HSE06 predicts that the Ti-vacancy pair (Ti<sub>Zr</sub>–V<sub>O</sub>) in baddeleyite (ZrO<sub>2</sub>) (charge 0, spin 1, on the O site with 3 Zr at a mean 2.09 Å, about C1 symmetry, nucleus: Ti with 6 O at 2.04 to 2.28 Å, part of the defect and with the most spin) (remark: transition-metal guests' couplings missed their lab check; the orbital term is left out, and may be large) has an axial component of the ⁴⁷Ti hyperfine tensor, (A∥ − a<sub>iso</sub>)/2 of 8.59 MHz.